crystal & symmetry & method & DOS within ~0.4 eV of E_F [states/eV per atom] \\
\hline
monoclinic nickel tungsten sulfide NiWS4 & #13 & DFT-LDA & 0.609 \\
monoclinic Sn7Ge6PbSi2 & #6 & TM & 0.103 \\